Simulation summary

LAK run on calcium scandium oxide (space group I4_1/amd), P atom occupying an O lattice site (P_O), on 1 of 16 sublattice sites finished: calculated largest spacing between adjacent energy levels near the Fermi level = 1.395 eV, calculated ε(lowest unoccupied) − ε(highest occupied) = 0.720 eV